Calculated properties

Crystal  Space group  Theory  E$_{form}$ [eV/atom]
trigonal Cu$_2$EuLiP$_2$  No. 164  DFT (r2SCAN)  -0.80
tetragonal Cu$_3$SbTe$_4$  No. 121  HSE06+D3  -0.06
Li4CdO3  R-3m  DFT (r2SCAN)  -1.80
tetragonal Bi$_2$BrO$_4$Y  No. 123  r2SCAN+rVV10  -2.23